## cubic diamond (carbon), S-Mg pair (SC–MgC), charge +1, spin 1/2, about C3v symmetry, nucleus: S with 3 C at 1.75 Å and 1 Mg at 2.16 Å, part of the defect, 2.52 Å from the atom with the most spin
HSE results
remark: the isotropic part lacks core polarization
smallest-magnitude principal value of the ³³S hyperfine tensor: 264 MHz
intermediate-magnitude principal value of the ³³S hyperfine tensor: 264 MHz
³³S HFC tensor principal component (largest in magnitude): 314 MHz